Computed values

gaseous Ir(Me-amd)2 (name: bis(N,N'-dimethylacetamidinato)iridium) was studied in binary-encounter-Bethe (BEB) theory on Hartree-Fock orbitals with an ωB97M-V threshold (remark: not checked against measurements; Hartree-Fock's electronic state may differ from DFT's), where its electron-impact total ionization cross section (TICS) at 8 eV equals 0.618 Å², its electron-impact total ionization cross section (TICS) at 10 eV equals 1.99 Å², its electron-impact total ionization cross section (TICS) at 12 eV equals 3.70 Å², its electron-impact total ionization cross section (TICS) at 15 eV equals 6.84 Å², its electron-impact total ionization cross section (TICS) at 20 eV equals 14.0 Å² and its electron-impact total ionization cross section (TICS) at 30 eV equals 24.8 Å². The reaction O-AlMe2* + H → O-AlMe* + CH4 (ligand's removal by a hydrogen atom; following O-H* + AlMe3 → O-AlMe2* + CH4; the grafted Al is bonded to one O and one OH of the surface) on α-cristobalite SiO2(101) with 4.9 single silanols per nm² (1.63 nm² cell) was studied in HSE06-D3(BJ)//r²SCAN+rVV10 (remark: not checked against measurements), where its reactant adsorption energy (negative if bound) equals -0.02 eV, its reaction energy after desorption of the gaseous product, relative to the separated reactants equals -0.89 eV, its ΔE<sub>rxn</sub> from the separated reactants to the adsorbed products, prior to desorption equals -1.11 eV and its desorption energy E<sub>des</sub> (gaseous product) equals 0.22 eV. The O<sub>i</sub>–B<sub>Si</sub> complex in Si (charge -1, atom: B with 4 Si at 2.03 to 2.09 Å, part of the defect) was studied in r²SCAN ΔSCF (remark: such values missed their lab check, which had only other elements; one k-point can split like atoms by about 0.3 eV), where its B 1s core-level shift with respect to B_Si in the -1 charge state equals -0.27 eV, its initial-state contribution to the B 1s core-level shift relative to substitutional B on the Si site in charge state -1 equals -0.32 eV and its final-state screening term in ΔE<sub>B</sub>(B 1s) relative to B_Si(q = -1) equals 0.05 eV. A vacancy of O next to a vacancy of Sn in α-SnO [P4/nmm] (charge 0) was studied in r²SCAN (remark: such values missed their lab check, which had only other elements), where its initial-state chemical shift of the tin 3d binding energy, referenced to the perfect lattice, for the atom with the higher value of 2 distinct kinds lying 3.9 Å from the centre of the defect equals -0.02 eV, its initial-state Sn 3d ΔBE referenced to the defect-free host (1 atom, distance to defect center 4.7 Å, algebraic minimum over 2 nonequivalent sites at that distance) equals -0.25 eV, its Sn 3d BE(defective) − BE(pristine), initial state only, 2-atom mean for the higher-valued of 2 kinds of site at 4.7 Å from the defect centre equals 0.01 eV and its initial-state Sn 3d core-level binding energy shift relative to the pristine crystal for an atom 5.3 Å from the defect center equals 0.13 eV. Ni_Ru in Ru(10-10) (site depth 0.7 Å) was studied in r²SCAN+rVV10 on rescaled rev-vdW-DF2 geometries (remark: the same calculation in rev-vdW-DF2 missed its lab check on pure metals), where its substitutional formation energy referenced to ferromagnetic solid Ni and to solid Ru equals 0.12 eV and its E<sub>segr</sub> from a like site at 4.6 Å depth to this site (negative if exothermic) equals -0.27 eV. Within r²SCAN-D4//ωB97X-D3(BJ), the gas-phase reaction Al(CH3)3 + Si(NH2)4 → Al(NHSi(NH2)3)(CH3)2 + CH4 (second reactant: a molecular model of an amino group; surface modeled: silicon nitride) (remark: not checked against measurements; the new group bends back onto the metal, which a surface may not allow) is found to have a ΔH<sub>rxn</sub> at 298 K of -163.2 kJ/mol. A free-standing 0.96 nm diameter [100] nanowire of CoAl [Pm-3m] (18 atoms per repeat, as Al9Co9) was studied in r²SCAN on rescaled PBEsol geometries, where its electronic density of states at the Fermi energy, N(E<sub>F</sub>) equals 0.394 states/(eV atom). Within HSE, the O-site N dopant in amorphous InGaZnO (In/Ga/Zn = 1/2/1) (at an O site originally bonded to Ga at 1.82 Å, Ga at 1.90 Å, In at 2.20 Å) (remark: a learned potential made the glass; not checked against measurements, and a related check on crystals missed; one site in one model) is found to have a ΔE for filling V_O with ½N<sub>2</sub> (q = 0 → -1, E<sub>F</sub> = E<sub>CBM</sub>, negative if favorable) of 0.07 eV and a ΔE for filling V_O with ½N<sub>2</sub> (q = +2 → -1, E<sub>F</sub> = E<sub>CBM</sub>, negative if favorable) of 0.08 eV. Within RPBE on r²SCAN+rVV10 geometries, one Na atom on free-standing pristine monolayer h-BN, at 4% biaxial tension (remark: the same calculation in r2SCAN+rVV10 missed its lab check) is found to have an E<sub>sheet</sub> + E<sub>free</sub> atom − E<sub>sheet</sub>+atom at the most stable site of -0.02 eV and a transition-state energy relative to the isolated atom, for passage through the sheet of 8.43 eV. Mg<sub>Nb</sub> in rhombohedral LiNbO<sub>3</sub> [R3c, no. 161] was studied in HSE (remark: the host's gap is unsure), where its trap level E<sub>t</sub> − E<sub>v</sub> (2+/+) equals 1.18 eV, its trap depth E<sub>c</sub> − E<sub>t</sub> (2+/+) equals 4.05 eV, its trap level E<sub>t</sub> − E<sub>v</sub> (+/3-) equals 1.88 eV and its trap depth E<sub>c</sub> − E<sub>t</sub> (+/3-) equals 3.35 eV. Within RPBE//r²SCAN+rVV10, the reaction Fe(acac)2* + Hacac(g) → Fe(acac)3* + H* (on O) at a top Fe atom (originally bonded to 5 O) on pristine α-Fe<sub>2</sub>O<sub>3</sub>(01-12) (1.35 nm² cell) (remark: not checked against measurements; a state may be metastable; crowded by its periodic images) is found to have a reaction energy of the ligand uptake step of 0.10 eV. Within rev-vdW-DF2, adsorbed NH on the Al-terminated (001) surface of θ-CuAl<sub>2</sub> (1.46 nm² cell) (remark: not checked against measurements; the surface itself rearranges; lies above a mixture of thinner and denser layers in rev-vdW-DF2) is found to have an average formation energy per adsorbate at a coverage of 6.8 nm⁻², relative to gas-phase NH<sub>3</sub> and H<sub>2</sub> of -1.31 eV. Within r²SCAN+rVV10, ZnO (wurtzite), Mg content 66.7% of cation sites ((0001) film at 0% biaxial strain, one quasi-random Mg32Zn16O48 cell) (remark: this method missed its lab check) is found to have an ε<sub>∞</sub>,⊥ of 3.18 and an electronic dielectric constant along [0001] of 3.25. Within r²SCAN, Zr segregated at the Σ9 (114)[1-10] symmetric tilt grain boundary in bcc Mo (substituting for Mo 1.9 Å from the boundary plane, one solute atom per 0.84 nm²) (remark: this method missed its lab check) is found to have an energy of the segregated solute minus that of the solute on a substitutional site in bulk Mo of -0.15 eV. A surface O atom (bonded to 3 Hf, and to Si of the adsorbate; 1.3 Å below the adsorbate-free surface's top heavy atom) beside intact adsorbed trisilylamine on surface-hydroxylated m-HfO<sub>2</sub>(-111) (2.3 OH_t and 2.3 OH_br per nm²) (coverage 0.76 per nm²) was studied in r²SCAN on r²SCAN+rVV10 geometries, where its Bader effective charge of oxygen in the ground state equals -1.45 e and its Bader charge of O with the core hole (hole charge included) equals -0.88 e. gaseous V(SiH3)Cl3 (name: trichloro(silyl)vanadium) was studied in ωB97X-D3(BJ), where its lowest Hirshfeld spin population on a single Cl atom equals -0.02 and its maximum Hirshfeld spin population ρ<sub>s</sub>(Cl) equals 0.04.